Ge(111) covered by 1 ML H (one per top Ge atom), etch step (*Ge)3Ge(CH3) + HCl(g) → (*Ge)2GeCl(CH3) + *GeH (HCl breaking the Ge-Ge back bond), 1.25 nm² cell by r2SCAN+rVV10 -> r(Ge-Cl) at the TS, bond formed 3.07 angstrom, r(Ge-H) at the TS, bond formed 1.76 angstrom, chlorine-hydrogen distance in the transition-state geometry, for the bond that breaks 2.03 angstrom, Ge-Ge distance at the transition state, a bond that the reaction breaks 2.93 angstrom, ν_imag of the transition state (lower bound) 385 cm-1
HfZrO₄ (hafnium zirconate) in Pc, (V_O–La_Hf) defect complex, polar orthorhombic phase, Hf and Zr in alternate (001) planes, charge -2, spin 1/2, on the O site with 2 Hf and 1 Zr at a mean 2.11 Å, about C1 symmetry, nucleus: O with 2 Hf at 2.06 to 2.16 Å and 1 Zr at 2.12 Å, 4.78 Å from the atom with the most spin by r2SCAN on HSE06 geometries -> CQ(¹⁷O) 1.08 MHz, N↑ − N↓ in the atom's Voronoi cell 0.026 electrons
As-doped γ-InSe (space group R3m), 3.12% As on the Se sublattice, 5.3×10²⁰ cm⁻³, bulk layered crystal, periodic array of neutral dopants, site beside 3 In (in its layer's lower half, along z), at the undoped r2SCAN+rVV10 lattice, site symmetry 3m, no spin-orbit coupling by r2SCAN on r2SCAN+rVV10 geometries (remark: the same calculation in HSE06 missed its lab check; another form is close in energy, and other methods may prefer it) -> c-axis optical effective mass of the pure host with the Fermi level rigidly shifted to give the same hole density 0.249 m_e, optical effective mass perpendicular to the c axis of the undoped host in the rigid-band approximation at the same hole concentration 1.37 m_e
GaSb (gallium(III) antimonide) in F-43m, Zn_i at the Ga-terminated core of the 90° Shockley partial, Burgers vector 1/6⟨112⟩, line along ⟨110⟩, glide plane (111), core structure: glide set, with the double-period reconstruction, one defect per 17.3 Å of line by DFT (r2SCAN) -> nearest-neighbour distance of Zn in the bulk, charge state 0 2.57 angstrom, Löwdin charge of Zn in the bulk, charge state 0 1.18 e, bulk defect relaxation volume (q = 0) 15.6 Å³
MoSi2 in I4/mmm, Ir migration by the vacancy mechanism, on Mo's site, paired with a vacancy of Mo by PBEsol on r2SCAN geometries (remark: not checked against measurements; an upper bound; activation energies built on it missed their lab check) -> barrier to migration parallel to the (001) plane 6.15 eV, Em (3D), upper bound 9.35 eV, highest saddle-point energy for solute jumps, relative to the most stable solute–vacancy pair 4.44 eV
a regular Al-O bond near the interface of Al2O3 on In-terminated InAs(001), 2.4 Å into the amorphous Al2O3 from interface 1, the upper cation-terminated (001) face of InAs against Al2O3, total charge 0, reaction: among the atoms of Al-O + H2, a step that breaks O-Al, O-Al, Al-O, Al-O, Al-O, Al-O and H-H and forms In-H, Al-O, Al-O, O-Al and O-H by r2SCAN+rVV10 (remark: one path at one site in one model; not checked against measurements) -> ΔE = E_final − E_initial 0.15 eV
CuAu-type As₂GaIn, Ta_Ga, net spin 0 μB at charge +2 and 1 μB at charge +1 by HISS (remark: such values missed their lab check) -> energy released on relaxing charge state +2 from the equilibrium geometry of charge state +1 to its own 0.15 eV, Huang–Rhys factor on the q = +2 potential energy surface, starting from the q = +1 structure 7.1, effective phonon energy at charge +2, +2/+1 configuration coordinate 21 meV, energy released on relaxing charge state +1 from the equilibrium geometry of charge state +2 to its own 0.16 eV, Huang–Rhys factor on the q = +1 potential energy surface, starting from the q = +2 structure 6.9, effective phonon energy at charge +1, +2/+1 configuration coordinate 22 meV
AlN(10-10) (clean surface), F atom (bonded to Al of the surface; the lower in binding energy of 2 such; one of 2 alike) of reacted hexafluorobutadiene (split into 3 × F (on Al) and C4F3 (on Al and N)), coverage 1.08 per nm² by PBEsol ΔSCF on r2SCAN+rVV10 geometries (remark: its lab check passed, but had no case like this; other products may be lower) -> EB(F 1s) (adsorbate-free surface E_vac = 0, calibrated to one experimental line) 688.91 eV
o-phase Hf₀.₅Zr₀.₅O₂ with W(001) top and bottom electrodes and 6.0 added O per nm², W atom (bonded to 2 O at 2.05 to 2.07 Å and 6 W at 2.69 to 3.23 Å; bonded to the added O; in the electrode's outer plane that the polarization points towards) at interstitial O (1.9 Å into the orthorhombic Hf0.5Zr0.5O2 from the electrode's outer plane that the polarization points towards) in a stack by r2SCAN ΔSCF (remark: atoms' shifts narrowly missed their lab check; one small model of the interface; the stack has a lower, rebuilt form; includes a wider rearrangement of the stack) -> W 4f7/2 XPS peak position in binding energy (EF = 0, calibrated to one measured peak) 31.43 eV, W 4f core-level shift relative to the mean binding energy inside the defect-free electrode 0.45 eV
the reaction SiH2I2* → SiHI2* + H* on Si-terminated PtSi(011) (axes b < a < c) precovered with 5.1 F per nm², 1.58 nm² cell by r2SCAN+rVV10//rev-vdW-DF2 (remark: the same calculation in rev-vdW-DF2 missed its lab check on clean surfaces' barriers; any barrier to entering the layer is left out) -> saddle-point energy with respect to the gaseous reactant -0.09 eV
NH₃ on Al/Co-terminated CoAl(110) with 6.6 preadsorbed AlCl per nm², 0.91 nm² cell by rev-vdW-DF2 -> net adsorbate charge (Bader partitioning of the electron density) 0.11 e, ΔΦ (after minus before adsorption) -0.26 eV, maximum harmonic vibrational wavenumber of the adsorbate 3418 cm-1
monoclinic ZrO2 in P21/c, F on O's site next to Si on Zr's site, charge 0, spin 1/2, on the O site with 4 Zr at a mean 2.21 Å, about C1 symmetry, nucleus: O with 3 Zr at 2.07 to 2.15 Å, 2.85 Å from the atom with the most spin by PBEsol on HSE06 geometries (remark: this charge is never the stable one) -> ¹⁷O Fermi contact term -24.3 MHz, anisotropic ¹⁷O hyperfine coupling constant b (A∥ = a + 2b) -2.37 MHz, CQ(¹⁷O) -1.08 MHz, N↑ − N↓ in the atom's Voronoi cell 0.034 electrons
ferroelectric o-phase (Pca21) ZrO₂ (001) layer between two grounded N-terminated HfN (111) contacts, 8 cation planes thick, rock-salt HfN strained to fit the film, abrupt single-domain model, polarization counted from cubic fluorite by LDA on r2SCAN+rVV10 geometries (remark: the same calculation in HSE06 missed its lab check; an electrode reconstructed) -> n-type Schottky barrier with polarisation pointing away from the interface 1.68 eV, n-type Schottky barrier with polarisation pointing towards the interface 1.87 eV, hole barrier Φh at the interface with negative bound polarization charge 2.13 eV, p-type Schottky barrier with polarisation pointing towards the interface 1.94 eV
diamond cubic elemental silicon, (Pt_Si–C_Si) defect complex, net spin 0 μB at charge 0 and 1 μB at charge -1 by DFT (r2SCAN) (remark: such energies were too low in their lab check) -> vertical photoionization energy for electron emission from charge state -1 0.13 eV, classical (Franck-Condon) emission energy for radiative hole capture at charge -1 0.64 eV
α-quartz-type SiO₂(10-10) with a vicinal silanol density of 7.6 per nm², Cl atom (bonded to Al) of intact adsorbed AlCl3, coverage 0.76 per nm² by HSE06 ΔSCF on r2SCAN+rVV10 geometries (remark: not checked against measurements) -> Cl 2p3/2 binding energy shift relative to Cl bonded to Al in gas-phase AlCl₃ -1.67 eV
parallel bilayer of H-WTe2 on ZrS2 with its upper layer shifted 5/12 of the cell's long diagonal from AbC CaC stacking, sites lettered from the bottom, anions in capitals, strained to a common lattice, AbC AbA is at 1/3 by r2SCAN+rVV10 (remark: not checked against measurements; rough, as the gap is nearly or fully closed) -> energy relative to AbC AbA stacking 10.81 meV per unit cell, interlayer distance between facing atomic planes 3.304 angstrom, potential step (top vacuum minus bottom vacuum) 458.4 mV
Al diffusion along the coincidence interface of Cu(111) with two sheets of graphene, matched at 12:13 surface cells, rotated by 16.1°, graphene strained by -1.5% and -1.5% by RPBE+D4 (remark: the same calculation in r2SCAN missed its lab check; an idealized interface) -> sum of migration energy along [-101] and any defect formation energy 1.89 eV, sum of migration energy along [1-21] and any defect formation energy 1.89 eV
Ga₂O₃ (amorphous), Ga atom (with a share of the trapped electrons; neighbours O at 1.86, 1.88 and 2.12 Å; nearest metal Ga at 2.37 Å; 1.75 Å from the defect) at an O vacancy with one H 3.0 Å away (charge -1; as H on metal; the missing O was bonded to 3 Ga; the metals nearest to the vacant site are Ga at 1.0 Å, Ga at 1.8 Å, Ga at 2.5 Å, Ga at 3.0 Å and Ga at 3.2 Å) by DFT (r2SCAN) (remark: such values missed their lab check; a learned potential made the glass; metals trap two of the electrons; includes a lasting rearrangement of the glass) -> ⁷¹Ga NMR quadrupolar coupling parameter C_Q -33.7 MHz, ηQ 0.89
Re_4 on θ-TaN(0001) terminated by 1 ML NH at the next N sites, lowest form found, unreacted with the surface by r2SCAN+rVV10 (remark: this method missed its lab check; a lower flat form between the capping groups may have been missed; rests on an intact structure that is metastable against reacting with the surface; the program warned about an electronic state; the slab's magnetism may be an artefact; a cluster changed between flat and heaped in this method; an idealized termination) -> energy gain per atom on clustering of isolated adatoms (positive if clustering is favourable) 1.16 eV, ΔE for detaching one adatom to infinite separation on the surface 0.66 eV, per-atom energy with the bulk metal as zero 3.55 eV, mean adsorption energy per atom relative to free atoms (positive = exothermic) 4.41 eV, E_frag (2 + 2 atoms, fragments adsorbed) 2.10 eV
the reaction RuCl2(CO)3* + Si* → RuCl(CO)3* + SiCl* on Ru(0001) precovered with 12.6 Si per nm², 1.59 nm² cell by harmonic transition-state theory on RPBE//rev-vdW-DF2 (remark: the surface itself rearranges; an adsorbed state may be short-lived; it may split as it lands; the layer has a lower arrangement that the search missed; the barrier may be far too high, as the path may not begin at the reactant's lowest pose; the search may have missed a lower arrangement of the layer; may be too fast, as any rise to the separated fragments isn't counted) -> log₁₀(k1/s⁻¹), forward step, per site with θ = 1 for each adsorbed reactant, T = 200 °C 2.2, log₁₀(k1/s⁻¹), forward step, per site with θ = 1 for each adsorbed reactant, T = 300 °C 3.9, log₁₀(k1/s⁻¹), forward step, per site with θ = 1 for each adsorbed reactant, T = 400 °C 5.2
Au in Fm-3m, interstitial H at the coherent twin boundary on (111) by r2SCAN (VASP) -> Bader charge on H at the most stable fault site 0.0 e, distance from H to its nearest Au neighbour at the most energetically favourable site in the fault 1.887 angstrom, Bader charge on H in the bulk-like region far from the fault 0.0 e, minimum H–Au distance far from the fault plane 1.893 angstrom, relaxation volume at a bulk-like site far from the fault plane 4.9 Å³
borosilicate glass (Si₃₀B₈O₇₂ model, Si:B = 15:4), one CO2 molecule, at one cell's bottleneck, in a ring of 8 Si, 2 B and 10 O atoms, centred 1.78 Å from the nearest atom of the undisturbed glass, closest contact C to O 2.39 Å by r2SCAN+rVV10 (remark: not checked against measurements; the glass is a bond-switching model) -> ETS − E_gas for permeation (TS: highest point of the easiest path through the glass, gas: free-gas reference state) 0.90 eV, zero-point energy correction to the permeation barrier 0.04 eV
amorphous gallium-zinc oxide (1:1 Ga:Zn), Zn atom (bonded to 4 O; 2.50 Å from the defect) at an O vacancy holding two H (charge 0; as two H on metals; the missing O was bonded to 2 Ga and 1 Zn; nearest metals Ga at 1.8 Å, Zn at 2.0 Å, Zn at 3.0 Å, Zn at 3.1 Å and Ga at 3.2 Å) by DFT (r2SCAN) (remark: not checked against measurements; a learned potential made the glass; includes a lasting rearrangement of the glass; with the core hole its sign may differ) -> initial-state Zn 1s core-level shift (CLS) from the mean Zn binding energy in the defect-free film 0.40 eV, initial-state Zn 1s core-level shift (CLS) from the same atom's binding energy in the pristine structure 0.34 eV
3-atom W cluster on TiN(111) capped by 1 ML NH occupying the N sites of the following layer, unreacted with the surface by DFT-PBEsol (remark: the same calculation in r2SCAN+rVV10 missed its lab check; rests on an intact structure that is metastable against reacting with the surface; an idealized termination) -> E_upright/heaped − E_flat 0.10 eV
zinc-blende gallium monophosphide in F-43m, (Hᵢ–O_P) defect complex, charge +1, spin 1/2, about Cs symmetry, nucleus: Ga with 1 H at 2.19 Å and 3 P at 2.33 to 2.34 Å, with the most spin by hybrid DFT (HSE06) (remark: this charge is never the stable one; the isotropic part lacks core polarization) -> A_iso(⁶⁹Ga) 773 MHz, axial hyperfine coupling constant b of ⁶⁹Ga (with A∥ = a + 2b) 101 MHz
WS₂ (tungsten(IV) sulfide), W primary knock-on atom (PKA), 2H polytype, bonded to 6 S, 150-atom cell at 0 K, at r2SCAN+rVV10's lattice, kicked about 3° off [10-10], 65° from pointing at a bonded neighbour, on a line that passes 1.4 Å from the W atom 2.8 Å ahead by r2SCAN molecular dynamics (remark: not checked against measurements) -> stored energy of the relaxed damage for a recoil energy of 35.7 eV 10.08 eV, stored energy of the relaxed damage for a recoil energy of 106 eV 10.08 eV
wurtzite zinc monoxide in P6₃mc, (V_O–Ag_Zn) defect complex, in its lowest form at each charge by DFT (r2SCAN) (remark: not checked against measurements) -> minimum principal component of the elastic dipole tensor, charge state -1, Fermi level at the valence band maximum (positive for expansion) -4.9 eV, intermediate principal double-force moment of the defect (elastic dipole, positive = expansive), charge -1, Fermi level at the top of the valence band -4.8 eV, largest elastic dipole eigenvalue at charge -1, Fermi energy at the valence-band maximum (positive if the lattice expands) -2.9 eV
amorphous multicomponent oxide with In, Ga and Zn cations in a mole ratio of 3:2:1, O atom (bonded to 2 In and 1 Ga; to 3 In and 1 Ga without the defect; 3.86 Å from the defect) at an O vacancy with one H 2.3 Å away (charge -1; as H on metal; the missing O was bonded to 2 In and 2 Ga; the metals nearest to the vacant site are In at 1.8 Å, Ga at 2.2 Å, In at 2.4 Å, Ga at 2.4 Å and In at 2.8 Å) by DFT (r2SCAN) (remark: such values missed their lab check; a learned potential made the glass; metals trap two of the electrons, and in HSE06 such forms are almost never as stable as charge +1) -> electric quadrupole coupling constant C_Q of the O-17 nucleus 4.42 MHz, ηQ 0.62
amorphous InGaZnO₄ cooled from the melt at 3 K/ps, O atom (bonded to 2 In and 3 Zn; to 2 In and 2 Zn without the defect; 2.54 Å from the defect) at an O vacancy holding one H (charge -1; as H on metal; the missing O was bonded to 1 In, 1 Ga and 2 Zn; nearest metals Zn at 1.3 Å, Ga at 1.9 Å, Zn at 1.9 Å, In at 2.6 Å and Ga at 3.2 Å) by DFT (r2SCAN) (remark: not checked against measurements; a learned potential made the glass; it may ionize in a larger cell; metals trap two of the electrons, and in HSE06 such forms are almost never as stable as charge +1; without the cell's charged background, about 0.2 eV higher per unit of positive charge; with the core hole its sign may differ) -> initial-state O 1s core-level shift (CLS) from the mean O binding energy in the defect-free film 0.05 eV, initial-state O 1s core-level shift (CLS) from the same atom's binding energy in the pristine structure 0.17 eV
reaction Al(CH3)2Cl* → Al(CH3)2* + Cl* on Al-terminated RuAl(100) precovered with 1.9 tmm per nm², 1.07 nm² cell, tmm: trimethylenemethane by harmonic transition-state theory on optB88-vdW//rev-vdW-DF2 (remark: the same calculation in rev-vdW-DF2 missed its lab check on clean surfaces' barriers; the barrier may be too high, as the path starts above the reactants' lowest state; the program warned about an electronic state; may be too fast, as any rise to the separated fragments isn't counted) -> log10 of the forward rate coefficient in s⁻¹ at 200 °C 3.9, log10 of the forward rate coefficient in s⁻¹ at 300 °C 5.3, log10 of the forward rate coefficient in s⁻¹ at 400 °C 6.3, log10 of the unblocked reaction probability per gas-surface encounter at 300 °C (no blocking by the layer) 0.0
Co (cobalt metal) in P6₃/mmc, brittle cleavage along a (0001) sheet of Ta solutes occupying Co lattice sites, 4.78 Ta per nm² or 1 per 4 primitive cells of the plane, neutral cell, cut between atomic planes 1.98 Å apart by r2SCAN on rescaled PBEsol geometries (remark: not checked against measurements) -> relaxed cleavage energy (sum over both faces) 4.42 J/m^2
formation of [B(C₂H₃O₂)(OH)₃]⁻ from [B(C₂H₃O₂)(OH)₂] and H₂O in aqueous solution with release of H⁺, ligand, in any protonation state: acetate by DLPNO-CCSD(T)/CBS//B3LYP-D4 plus ωB97M-V/SMD solvation with no outer waters and a literature proton hydration energy (remark: the same calculation in ωB97M-V/SMD missed its lab check; the method's mean absolute error on like measurements is 4.4 log units) -> pKa (25 °C) 6.8